Simulation summary

N in the Σ = 5 (310) symmetric tilt boundary of fcc Ir, tilt axis [001], solute coverage 1.07 atoms/nm² / r2SCAN (remark: this method missed its lab check) / min. E_seg, E(most stable segregation site) − E(most stable site in bulk Ir): -1.53 eV
gas-phase reaction Si(CH3)3(OCH3) + SiH(NH2)3 → SiH(CH3)3 + Si(NH2)3(OCH3), second reactant: a molecular model of a hydride on nitride; surface modeled: silicon nitride / PW6B95-D3(BJ)//ωB97X-D3(BJ) (remark: not checked against measurements) / enthalpy of reaction at 298 K: -14.1 kJ mol⁻¹
α-quartz SiO2 in P3221, Al on Si's site next to interstitial F, charge +1, spin 1/2, about C1 symmetry, nucleus: Al with 4 O at 1.66 to 1.86 Å, part of the defect, 1.74 Å from the atom with the most spin / HSE06 (remark: a lower, rearranged state exists; HSE06, which gave the structure, may spread the hole too far) / ²⁷Al nuclear quadrupole coupling constant (NQCC): -18.7 MHz / electric field gradient asymmetry parameter: 0.69 / site spin magnetisation (Voronoi-cell integration): -0.014 electrons / PAW-sphere s spin population of the atom: -0.004 electrons / net p-electron spin within the atom's projector augmented-wave sphere: -0.009 electrons / d-orbital spin population in the atom's PAW sphere: -0.001 electrons
Cu (111), bare, reaction [C4H10N]* + HfCl4 → Cl* + [C4H10N]HfCl3 at a full inhibitor layer of butylamine (bound by BuNH2 → C4H10N* + ½ H2; 6.1 per nm²), less one molecule per cell,, 1.48 nm² surface unit cell / optB88-vdW//r2SCAN+rVV10 (remark: not checked against measurements) / reaction energy to the adsorbed products, relative to the separated reactants: -1.17 eV / overall energy change of reaction from isolated reactants to isolated products: -0.07 eV
fluorinated rutile TiO2(110), with 5.2 terminal F and 5.2 bridging F per nm², etch step *TiF + *O + HF(g) + HF(g) → *TiF-F + *O-H + HF(g) (HF splitting its H-F bond over TiF and O, with a second HF as the proton's relay), 1.15 nm² cell / rev-vdW-DF2//r2SCAN+rVV10 (remark: not checked against measurements; other bonds change too; sensitive to the slab's thickness; the surface is metastable, as it has a lower form) / best-site net reaction energy including product desorption, relative to the separated reactants: 0.07 eV
methyl-terminated OSG (SiCOH) with Me/Si ≈ 0.67 (Si27C18O45H54 cell), one CO molecule, at the migration bottleneck of one glass model, centred 1.38 Å from the nearest atom before gas insertion, tightest contact 2.39 Å from guest O to host H / r2SCAN+rVV10 (remark: not checked against measurements; the glass is a bond-switching model; one of the path's saddles is unconfirmed, so the barrier may be too low) / permeation barrier (highest point on the lowest-barrier path through the glass, relative to the free gas): 0.20 eV / overall diffusion barrier along the optimal minimum-energy path (MEP) through the glass, referenced to the lowest-energy site: 0.48 eV / ZPE correction to the permeation barrier: 0.03 eV
a-InGaZnO4, O atom (bonded to 3 In and 1 Zn; 2.82 Å from the defect) at an O vacancy holding one H (charge -1; as H on metal; the missing O was bonded to 1 In and 2 Zn; nearest metals Zn at 1.9 Å, In at 2.2 Å, Zn at 2.4 Å, Ga at 3.0 Å and Zn at 3.5 Å) / HSE06 on r2SCAN geometries (remark: such values missed their lab check; a learned potential made the glass; metals trap two of the electrons, and in HSE06 such forms are almost never as stable as charge +1) / ¹⁷O C_Q: 3.39 MHz
w-ZnO containing uncompensated V_O at 4.17% of the O sites, Zn48O46 supercell, zero stress / PBEsol (remark: not checked against measurements) / longitudinal acoustic velocity along c (open circuit): 6.04 km/s
orthorhombic TaPd2 in Immm, #71 / RPBE (remark: not checked against measurements) / spin-summed Fermi surface area: 31.0 Å⁻² / average carrier speed at the Fermi level: 5.50 ×10⁵ m/s / electronic density of states at the Fermi energy, N(EF): 0.634 states/(eV atom)
OH-covered Cu2O(100) (5.6 bridging OH per nm²), a model for native Cu oxide, reaction HfCpCl3 → Hf(C5H5)Cl2* + Cl* (with one of the surface's OH pulled off it and onto the Hf, so that the unit has no bond to the surface; HfCpCl3 = trichloro(cyclopentadienyl)hafnium), A = 1.43 nm², P = 10 Pa / transition-state theory on rev-vdW-DF2//r2SCAN+rVV10 (remark: this method missed its lab check on sticking probabilities; an approximate top, which may be no true saddle; includes a rearrangement of the surface; with estimated vibrations) / log k (base 10, k in s⁻¹) for the surface reaction from the adsorbed state at 250 °C: 12.5
a-In2O3, In atom (neighbours O at 2.08, 2.17, 2.24, 2.30 and 2.62 Å; H at 1.81 Å; nearest metal In at 3.21 Å; 1.81 Å from the defect) at an O vacancy holding one H (charge +1; as H on metal; the missing O was bonded to 4 In; nearest metals In at 2.0 Å, In at 2.5 Å, In at 2.6 Å, In at 3.0 Å and In at 3.7 Å) / LAK on r2SCAN geometries (remark: such values missed their lab check, which had only other elements; a learned potential made the glass) / ¹¹⁵In nuclear quadrupole coupling constant (C_Q): 268 MHz / quadrupolar asymmetry parameter ηQ: 0.68
cubic nickel (Ni) in Fm-3m, #225, H interstitial (H_i), FM, other low-energy site, H–Ni CN = 4, distance to nearest ideal Ni site = 1.54 Å / RPBE (remark: not checked against measurements) / relative energy (above RPBE's most stable site, which has H next to 6 Ni; without zero-point energy): 0.24 eV